Simulation summary

tetragonal ScTi2Fe3 [#123] by MACE-MPA-0 (machine-learned potential) -> single-crystal elastic constant C44 67.26 GPa, VRH Poisson's ratio 0.275, polycrystalline P-wave velocity 6.409 km/s, v_t (polycrystal) 3.572 km/s, elastic Debye temperature θ_D 494.8 K
tetragonal SrRhZn [#129] by PET-OMAD-S (machine-learned potential) -> single-crystal elastic constant C44 22.76 GPa, VRH Poisson's ratio 0.217, polycrystalline P-wave velocity 3.392 km/s, v_t (polycrystal) 2.040 km/s, elastic Debye temperature θ_D 235.6 K
WRu2Zn [P4/mmm] by MACE-MPA-0 (machine-learned potential) -> single-crystal elastic constant C44 125.1 GPa, VRH Poisson's ratio 0.324, polycrystalline P-wave velocity 5.288 km/s, v_t (polycrystal) 2.697 km/s, elastic Debye temperature θ_D 369.9 K
zircon-type ScAsO4 [#141] by PET-MAD-S 1.6 (machine-learned potential) -> single-crystal elastic constant C44 84.21 GPa, VRH Poisson's ratio 0.292, polycrystalline P-wave velocity 7.589 km/s, v_t (polycrystal) 4.111 km/s, elastic Debye temperature θ_D 603.8 K
tetragonal Ag8Ga [#139] by SevenNet-l3i5 (machine-learned potential) -> single-crystal elastic constant C44 19.80 GPa, VRH Poisson's ratio 0.413, polycrystalline P-wave velocity 3.329 km/s, v_t (polycrystal) 1.281 km/s, elastic Debye temperature θ_D 165.5 K
tetragonal MgTaRh2 [#123] by MACE-MPA-0 (machine-learned potential) -> single-crystal elastic constant C44 68.31 GPa, VRH Poisson's ratio 0.317, polycrystalline P-wave velocity 4.373 km/s, v_t (polycrystal) 2.264 km/s, elastic Debye temperature θ_D 299.7 K
tetragonal In2CS [#115] by LDA -> single-crystal elastic constant C44 42.58 GPa, VRH Poisson's ratio 0.315, polycrystalline P-wave velocity 4.985 km/s, v_t (polycrystal) 2.593 km/s, elastic Debye temperature θ_D 317.4 K
tetragonal ordered Mg0.75Zn0.25Se [#121] by PET-OMat-S (machine-learned potential) -> single-crystal elastic constant C44 25.23 GPa, Γ-point frequency of the computational cell's topmost phonon branch 296.3 cm^-1, VRH Poisson's ratio 0.327, polycrystalline P-wave velocity 4.455 km/s, v_t (polycrystal) 2.261 km/s, elastic Debye temperature θ_D 254.2 K
NbFeNi2 [I4/mmm] by PET-OMat-S (machine-learned potential) -> single-crystal elastic constant C44 115.6 GPa, VRH Poisson's ratio 0.275, polycrystalline P-wave velocity 5.576 km/s, v_t (polycrystal) 3.109 km/s, elastic Debye temperature θ_D 442.1 K
rhombohedral LaZnPS [#166] by MACE-MPA-0 (machine-learned potential) -> single-crystal elastic constant C44 31.28 GPa, VRH Poisson's ratio 0.343, polycrystalline P-wave velocity 4.481 km/s, v_t (polycrystal) 2.192 km/s, elastic Debye temperature θ_D 256.5 K
tetragonal Fe4IrAl5 [#123] by r²SCAN (remark: doubtful: it relaxed to a cell whose proportions differ from the given one's by over 8%) -> single-crystal elastic constant C44 96.19 GPa, maximum atom-resolved spin moment 2.030 μ_B
rhombohedral Sc2PBi [#160] by PET-OMAD-S (machine-learned potential) -> single-crystal elastic constant C44 46.43 GPa, VRH Poisson's ratio 0.313, polycrystalline P-wave velocity 4.416 km/s, v_t (polycrystal) 2.302 km/s, elastic Debye temperature θ_D 274.6 K
tetragonal Au2ZnAt4 [#121] by GGA-PBEsol -> single-crystal elastic constant C44 11.09 GPa, polycrystalline P-wave velocity 1.786 km/s
hexagonal Sc4InBiN2 [#187] by PET-MAD-S 1.6 (machine-learned potential) -> single-crystal elastic constant C44 68.73 GPa, VRH Poisson's ratio 0.204, polycrystalline P-wave velocity 5.510 km/s, v_t (polycrystal) 3.361 km/s, elastic Debye temperature θ_D 427.3 K
HgZn4S3Te2 [R3m] by GGA-PBEsol -> single-crystal elastic constant C44 20.47 GPa, VRH Poisson's ratio 0.325, polycrystalline P-wave velocity 4.027 km/s, v_t (polycrystal) 2.051 km/s, elastic Debye temperature θ_D 237.7 K
hexagonal CaPd3Au2 [#191] by PET-OMat-S (machine-learned potential) -> single-crystal elastic constant C44 38.88 GPa, VRH Poisson's ratio 0.325
tetragonal MgZrSb [#129] by SevenNet-0 (machine-learned potential) -> single-crystal elastic constant C44 9.26 GPa, VRH Poisson's ratio 0.386, polycrystalline P-wave velocity 3.486 km/s, v_t (polycrystal) 1.504 km/s, elastic Debye temperature θ_D 175.2 K
PdGaAl [I4mm] by SevenNet-l3i5 (machine-learned potential) -> single-crystal elastic constant C44 32.50 GPa, VRH Poisson's ratio 0.452
rhombohedral MgHfO3 [#148] by SevenNet-0 (machine-learned potential) -> single-crystal elastic constant C44 65.45 GPa, Γ-point frequency of the computational cell's topmost phonon branch 626.2 cm^-1, VRH Poisson's ratio 0.297, polycrystalline P-wave velocity 5.774 km/s, v_t (polycrystal) 3.102 km/s, elastic Debye temperature θ_D 454.1 K
hexagonal La3Rh2PtSn3 [#189] by SevenNet-0 (machine-learned potential) -> single-crystal elastic constant C44 26.88 GPa, VRH Poisson's ratio 0.402, polycrystalline P-wave velocity 3.632 km/s, v_t (polycrystal) 1.470 km/s, elastic Debye temperature θ_D 172.7 K
rhombohedral Fe2Co5Pt [#160] by EAM (force field) -> single-crystal elastic constant C44 47.02 GPa, VRH Poisson's ratio 0.364
trigonal Hf4In2BN [#164] by PET-MAD-S 1.6 (machine-learned potential) -> single-crystal elastic constant C44 68.46 GPa, VRH Poisson's ratio 0.208, polycrystalline P-wave velocity 4.142 km/s, v_t (polycrystal) 2.515 km/s, elastic Debye temperature θ_D 317.7 K
trigonal BaRuV2O8 [#164] by MACE-MPA-0 (machine-learned potential) -> single-crystal elastic constant C44 25.90 GPa, VRH Poisson's ratio 0.339, polycrystalline P-wave velocity 4.935 km/s, v_t (polycrystal) 2.438 km/s, elastic Debye temperature θ_D 320.4 K
LiMnCl3 [R-3] by GGA-PBEsol -> single-crystal elastic constant C44 13.94 GPa, Γ-point frequency of the computational cell's topmost phonon branch 272.8 cm^-1, maximum atom-resolved spin moment 4.417 μ_B, MCA energy (positive for easy-axis anisotropy) 0.001 meV per atom, K_MCA (> 0 for an easy axis) 0.012 MJ/m³, orbital moment of the most magnetic element 0.003 μ_B